Computed values

At the r2SCAN molecular dynamics level, a recoiling Si atom in Si3N4 (β-Si3N4 structure, bonded to 4 N, 182-atom cell at 0 K, kicked along [0.23 0.03 -0.26 1], 60° from pointing at a bonded neighbour, on a line that passes 1.2 Å from the N atom 3.4 Å ahead, one trajectory after a recoil of 35.7 eV) shows a time of maximum potential energy of 49.1 fs, a distance between the recoiling atom and its original site at the time of maximum PE of 3.66 Å, a minimum N–N pair separation r_min attained in the simulation box of 2.45 Å, a shortest N-Si interatomic distance in the supercell during the trajectory of 1.41 Å and a minimum Si–Si pair separation r_min attained in the simulation box of 1.88 Å.

According to r2SCAN molecular dynamics, a lattice C atom given an initial recoil energy in SiC [No. 216] (bonded to 4 Si, 184-atom cell at 0 K, kicked along [0.75 0.4 1], 54° from pointing at a bonded neighbour, on a line that passes 1.0 Å from the C atom 2.9 Å ahead, one trajectory after a recoil of 27.1 eV) has a time of maximum potential energy of 50.7 fs, a distance between the recoiling atom and its original site at the time of maximum PE of 4.77 Å, a minimum C–C pair separation r_min attained in the simulation box of 1.22 Å, a shortest C-Si interatomic distance in the supercell during the trajectory of 1.45 Å and a minimum Si–Si pair separation r_min attained in the simulation box of 2.33 Å.

According to r2SCAN molecular dynamics, a lattice Si atom given an initial recoil energy in Si [No. 227] (bonded to 4 Si, 144-atom cell at 0 K, kicked about 3° off [110], 37° from pointing at a bonded neighbour, on a line that passes 0.2 Å from the Si atom 3.8 Å ahead, one trajectory after a recoil of 14.3 eV) has a time of maximum potential energy of 90.3 fs, a distance between the recoiling atom and its original site at the time of maximum PE of 3.63 Å and a minimum Si–Si pair separation r_min attained in the simulation box of 1.81 Å.

At the r2SCAN molecular dynamics level, a recoiling Ge atom in Ge [Fd-3m] (bonded to 4 Ge, 144-atom cell at 0 K, kicked along [0.69 1 -0.38], 54° from pointing at a bonded neighbour, on a line that passes 1.3 Å from the Ge atom 4.5 Å ahead, one trajectory after a recoil of 27.1 eV) shows a time of maximum potential energy of 190.1 fs, a distance between the recoiling atom and its original site at the time of maximum PE of 5.61 Å and a minimum Ge–Ge pair separation r_min attained in the simulation box of 1.87 Å.

According to r2SCAN molecular dynamics, a lattice N atom given an initial recoil energy in AlN [No. 186] (wurtzite structure, bonded to 4 Al, 192-atom cell at 0 K, kicked along [0.11 0.08 -0.19 -1], 10° from pointing at a bonded neighbour, on a line that passes 0.3 Å from the Al atom 1.9 Å ahead, one trajectory after a recoil of 51.4 eV) has a time of maximum potential energy of 51.9 fs, a distance between the recoiling atom and its original site at the time of maximum PE of 2.49 Å, a minimum Al–Al pair separation r_min attained in the simulation box of 1.80 Å, a shortest Al-N interatomic distance in the supercell during the trajectory of 1.02 Å and a minimum N–N pair separation r_min attained in the simulation box of 1.33 Å.

At the r2SCAN molecular dynamics level, a lattice Mg atom given an initial recoil energy in MgO [No. 225] (bonded to 6 O, 184-atom cell at 0 K, kicked along [-0.1 0.11 -1], 8° from pointing at a bonded neighbour, on a line that passes 0.3 Å from the O atom 2.1 Å ahead, one trajectory after a recoil of 97.2 eV) shows a time of maximum potential energy of 62.5 fs, a distance between the recoiling atom and its original site at the time of maximum PE of 3.63 Å, a minimum Mg–Mg pair separation r_min attained in the simulation box of 1.75 Å, a shortest Mg-O interatomic distance in the supercell during the trajectory of 0.99 Å and a minimum O–O pair separation r_min attained in the simulation box of 1.24 Å.